Simulation summary

| Compound | Symmetry | Method | Elastic constant C44 [GPa] | Poisson's ratio from the Hill-averaged bulk and shear moduli |
|---|---|---|---|---|
| cubic Ga2CaO4 | Fd-3m | DFT-LDA | 77.16 | 0.386 |